DFT results

LDA predicts that Ba2LaNbO6 (C2/m) has a calculated widest gap near the Fermi level of 2.988 eV and a calculated gap between filled and empty levels of 2.988 eV.